Simulation summary

According to DD-PBE0, a self-trapped hole center in the peroxide configuration (q = +2) in a-InGaZnO4 (quench rate 270 K ps⁻¹) (remark: a learned potential made the glass; not checked against measurements, and a related check on crystals missed) has a standard deviation among valence-band-edge sites of the +2/0 charge-state transition level of 0.08 eV and a SD of ε(+2/0) − E_VBM over sites at the valence band top of 0.15 eV.